| Formula | Symmetry | Functional | VB1–VB2 splitting in the spin channel of the VBM [eV] |
|---|---|---|---|
| Tl2PbPaCl8 | Pmmm | r²SCAN+rVV10 | 1.41 |
| Na2CeMnSe4 | P2/m | r2SCAN | 0.27 |